First-principles data

Compound	Symmetry	System	Method	Result	experimental value
zinc silicon nitride	R3m	-	rev-vdW-DF2	single-crystal elastic constant C13 87.28 GPa; single-crystal elastic constant C33 353.6 GPa; single-crystal elastic constant C44 75.57 GPa; Poisson's ratio (Hill) 0.277; longitudinal sound velocity vl (polycrystalline) 7.910 km/s; vt (polycrystal) 4.392 km/s	-
Sc2GaN3	I4/mmm	-	DD-RSH-CAM	theoretical band gap 1.8 eV	-
ferroelectric LN	-	+0.5% biaxial strain in the (11-20) plane	evGW@r2SCAN	theoretical lowest direct band-gap energy E_dir 5.995 eV	unstrained LiNbO3 (R3c): smallest direct gap = 4.3 eV (single crystal, 298 K, direct transition)
ScAs3Se6	R3m	-	r2SCAN+D3(BJ)	softest optical mode frequency at q = 0 (negative if unstable) 12.35 cm-1	-
K2BiRuO6	Fm-3m	-	BLYP	magnetic moment per atom 0.1 Bohr magnetons per atom	-
Ti2RuSi2	Immm	-	r2SCAN+SOC	mean atomic volume 15 Å^3/atom	-
Al4P2AsSb	P-42m	-	DFT (r2SCAN)	mass per unit volume 3.289 g cm⁻³; mean nearest-neighbour distance 2.441 Å; a-axis lattice constant 5.696 Å; c-axis length 5.704 Å; average of the 4 shortest interatomic distances from the Al site 2.470 Å	-
ScCu4Zn	F-43m	-	DFT-PBEsol	density of states N(E) averaged over approximately EF ± 0.2 eV 0.511 states/eV per atom; arithmetic mean of the Voigt and Reuss shear moduli 57.95 GPa; isotropic Young's modulus in the Voigt–Reuss–Hill (VRH) scheme 151.9 GPa; single-crystal elastic constant C11 192.3 GPa; single-crystal elastic constant C12 104.0 GPa; single-crystal elastic constant C44 69.48 GPa	-